Computed values

Formula  Case  Functional  Remark  Impurity segregation energy from substitutional solution in bulk aluminum, energetically most favourable site (negative if bound) [eV]
Hg impurity at the Σ5 (210)[001] symmetric tilt grain boundary in face-centered cubic Al  Γ = 1/0.89 atoms/nm²  RPBE  the same calculation in r2SCAN missed its lab check  -0.52